Calculated properties

[Fe(C3H3NS)(H2O)5]³⁺(aq), octahedral, sextet, ligand bound by 1 ring N; ligand, in any protonation state: thiazole by ωB97M-V/SMD//B3LYP-D4 with no outer waters => Wiberg index of the bond between iron and the ligand's endocyclic nitrogen 0.31, Fe–Ow Wiberg bond index (min) 0.23, max. WBI(Fe–OH2) 0.26
aqueous species Fe(C2H3N3)(OH)(H2O)4²⁺, octahedral, sextet, ligand bound by 1 ring N, protonated at ring N; ligand, in any protonation state: 1,2,3-triazole by ωB97M-V/SMD//B3LYP-D4 with no outer waters => Wiberg index of the bond between iron and the ligand's endocyclic nitrogen 0.26, Wiberg index for the iron–hydroxide bond 0.71, Fe–Ow Wiberg bond index (min) 0.16, max. WBI(Fe–OH2) 0.22